Calculated properties

P-42_1m BaTe3 (101) grown on P6_3mc PbI2 (0001) [4H polytype]; r2SCAN+rVV10 with HSE06 band edges; valence-band edge of BaTe3 above that of PbI2: 0.918 eV; conduction-band edge of BaTe3 above that of PbI2: 0.102 eV
Fm-3m Xe(110) on P212121 BaSiO3(001); r2SCAN+rVV10 with HSE06 band edges; valence-band edge of Xe above that of BaSiO3: -1.53 eV; conduction-band edge of Xe above that of BaSiO3: -1.02 eV
I41/amd In2S3(001) on I4mm BaSrTi2O6(110) [perovskite (100)]; r2SCAN+rVV10 with HSE06 band edges; valence-band edge of In2S3 above that of BaSrTi2O6: 1.24 eV; conduction-band edge of In2S3 above that of BaSrTi2O6: -0.132 eV
Pnma Ca3AsN (100) grown on F-43m GaAs (110); r2SCAN+rVV10 with HSE06 band edges; valence-band edge of Ca3AsN above that of GaAs: -0.646 eV; conduction-band edge of Ca3AsN above that of GaAs: -0.321 eV
Pnma Ca2GeO4(101) on P63/mmc MoTe2(0001); r2SCAN+rVV10 with HSE06 band edges; valence-band edge of Ca2GeO4 above that of MoTe2: -1.16 eV; conduction-band edge of Ca2GeO4 above that of MoTe2: 3.08 eV
C2/m BaBiO3 (111) grown on F-43m GaN (110); r2SCAN+rVV10 with HSE06 band edges; valence-band edge of BaBiO3 above that of GaN: 0.344 eV; conduction-band edge of BaBiO3 above that of GaN: -2.07 eV
Pmc2_1 ScAlN2 (010) [wurtzite (10-10)] grown on Pm-3m BaSnO3 (110); r2SCAN+rVV10 with HSE06 band edges; valence-band edge of ScAlN2 above that of BaSnO3: 1.97 eV; conduction-band edge of ScAlN2 above that of BaSnO3: 3.60 eV
F-43m ScPtSb (110) grown on I4_1/amd HfSiO4 (101); r2SCAN+rVV10 with HSE06 band edges; valence-band edge of ScPtSb above that of HfSiO4: 4.86 eV; conduction-band edge of ScPtSb above that of HfSiO4: -1.65 eV
Pnma BaCO3 (101) grown on P-1 HfZrO4 (001) [baddeleyite (001)]; r2SCAN+rVV10 with HSE06 band edges; valence-band edge of BaCO3 above that of HfZrO4: -0.652 eV; conduction-band edge of BaCO3 above that of HfZrO4: 0.245 eV
P4/nmm PrOCl (001) grown on P4_2/mnm SnO2 (110); r2SCAN+rVV10 with HSE06 band edges (remark: 4f levels left out); valence-band edge of PrOCl above that of SnO2: 0.346 eV; conduction-band edge of PrOCl above that of SnO2: 3.39 eV
Fm-3m CaO (100) grown on C2/m MgMoO4 (110); r2SCAN+rVV10 with HSE06 band edges; valence-band edge of CaO above that of MgMoO4: 1.53 eV; conduction-band edge of CaO above that of MgMoO4: 1.73 eV
Ibam Ba2ZnBi2(011) on P21/m ZrSe3(001); r2SCAN+rVV10 with HSE06 band edges; valence-band edge of Ba2ZnBi2 above that of ZrSe3: 1.30 eV; conduction-band edge of Ba2ZnBi2 above that of ZrSe3: 0.390 eV
Pnma SrZrO3 (001) grown on P-4m2 AlInP2 (100) [zincblende (110)]; r2SCAN+rVV10 with HSE06 band edges; valence-band edge of SrZrO3 above that of AlInP2: -2.98 eV; conduction-band edge of SrZrO3 above that of AlInP2: 0.134 eV
Fm-3m CaS(100) on Fd-3m MgAl2O4(100); r2SCAN+rVV10 with HSE06 band edges; valence-band edge of CaS above that of MgAl2O4: 1.93 eV; conduction-band edge of CaS above that of MgAl2O4: -1.95 eV
P-3m1 Cs2PtC2 (11-20) grown on P6_3mc ZnO (10-10), coincidence cell 2; r2SCAN+rVV10 with HSE06 band edges; valence-band edge of Cs2PtC2 above that of ZnO: 2.24 eV; conduction-band edge of Cs2PtC2 above that of ZnO: 1.23 eV
P-3m1 SnS2 (0001) grown on P-3m1 SrMg2N2 (0001); r2SCAN+rVV10 with HSE06 band edges; valence-band edge of SnS2 above that of SrMg2N2: -1.63 eV; conduction-band edge of SnS2 above that of SrMg2N2: -2.30 eV
Fd-3m Ge(110) on R-3m NaInS2(10-14), fit 2; r2SCAN+rVV10 with HSE06 band edges; valence-band edge of Ge above that of NaInS2: 2.65 eV; conduction-band edge of Ge above that of NaInS2: 0.519 eV
Fm-3m Ar (111) grown on P6_3mc ZnO (0001)A, coincidence cell 2; r2SCAN+rVV10 with HSE06 band edges; valence-band edge of Ar above that of ZnO: -5.02 eV; conduction-band edge of Ar above that of ZnO: 2.87 eV
Fm-3m MnO (100) grown on R-3m CuFeO2 (01-12); r2SCAN+rVV10 with HSE06 band edges; valence-band edge of MnO above that of CuFeO2: -0.545 eV; conduction-band edge of MnO above that of CuFeO2: 0.749 eV
P2/c ZnWO4 (010) grown on P3_121 AlAsO4 (01-12); r2SCAN+rVV10 with HSE06 band edges; valence-band edge of ZnWO4 above that of AlAsO4: 0.211 eV; conduction-band edge of ZnWO4 above that of AlAsO4: -1.67 eV
Fm-3m CaO(100) on Pna21 BeSiN2(010); r2SCAN+rVV10 with HSE06 band edges; valence-band edge of CaO above that of BeSiN2: -1.44 eV; conduction-band edge of CaO above that of BeSiN2: -2.63 eV
R-3m RbErO2(0001) on P63/mmc MoTe2(0001); r2SCAN+rVV10 with HSE06 band edges (remark: 4f levels left out); valence-band edge of RbErO2 above that of MoTe2: 0.107 eV; conduction-band edge of RbErO2 above that of MoTe2: 3.99 eV
Fdd2 Sr3As4(010) on Fdd2 Ba3P4(010); r2SCAN+rVV10 with HSE06 band edges; valence-band edge of Sr3As4 above that of Ba3P4: -0.0325 eV; conduction-band edge of Sr3As4 above that of Ba3P4: 0.0276 eV
F-43m GaAs(110) on C2/m Ga2O3(100); r2SCAN+rVV10 with HSE06 band edges; valence-band edge of GaAs above that of Ga2O3: 2.83 eV; conduction-band edge of GaAs above that of Ga2O3: -0.0368 eV [measured: the interface of Ga2O3 with GaAs: conduction band offset = 0.9 eV (in size); the interface of GaAs with Ga2O3: valence band offset = 2.6 eV (GaAs's edge is the higher, film, oxide grown by MBE, internal photoemission)]
R-3c PrAlO3 (0001) grown on Cmc2_1 Si2N2O (110); r2SCAN+rVV10 with HSE06 band edges (remark: 4f levels left out); valence-band edge of PrAlO3 above that of Si2N2O: -2.15 eV; conduction-band edge of PrAlO3 above that of Si2N2O: -3.35 eV
Fm-3m Na2O (110) grown on P4_2/mnm SnO2 (100), coincidence cell 3; r2SCAN+rVV10 with HSE06 band edges; valence-band edge of Na2O above that of SnO2: 1.75 eV; conduction-band edge of Na2O above that of SnO2: 2.49 eV
Imma SiB3 (110) grown on P-4m2 Ga2AsP (001) [zincblende (100)]; r2SCAN+rVV10 with HSE06 band edges; valence-band edge of SiB3 above that of Ga2AsP: -0.396 eV; conduction-band edge of SiB3 above that of Ga2AsP: 0.0335 eV
R-3m SnSb2Te4(0001) on P6322 BaAl2O4(0001); r2SCAN+rVV10 with HSE06 band edges; valence-band edge of SnSb2Te4 above that of BaAl2O4: 1.61 eV; conduction-band edge of SnSb2Te4 above that of BaAl2O4: -3.80 eV
R-3m B (10-11) grown on F-43m BN (111)A, coincidence cell 4; r2SCAN+rVV10 with HSE06 band edges; valence-band edge of B above that of BN: 2.30 eV; conduction-band edge of B above that of BN: -1.44 eV
Fm-3m MgO (100) grown on I4_1/a ZrGeO4 (001); r2SCAN+rVV10 with HSE06 band edges; valence-band edge of MgO above that of ZrGeO4: 0.757 eV; conduction-band edge of MgO above that of ZrGeO4: 1.63 eV
Fm-3m GeTe (100) grown on P4/nmm PrOBr (001); r2SCAN+rVV10 with HSE06 band edges (remark: 4f levels left out); valence-band edge of GeTe above that of PrOBr: 3.50 eV; conduction-band edge of GeTe above that of PrOBr: -1.60 eV
F-43m SiC(110) on F-43m DyNiSb(110); r2SCAN+rVV10 with HSE06 band edges (remark: 4f levels left out); valence-band edge of SiC above that of DyNiSb: -1.64 eV; conduction-band edge of SiC above that of DyNiSb: 0.151 eV